Calculated properties

According to r²SCAN+rVV10, ZnAl₂SnAs₄ (space group I4̄, #82) (temperature: 300) has a lattice thermal conductivity along c at 300 K by the Boltzmann equation in r2SCAN of 20.12 W/(m K).
At the r²SCAN+rVV10 level, ordered PbTe₀.₇₅S₀.₂₅ (space group R3̄m, #166) shows a formation energy of -0.52 eV per atom.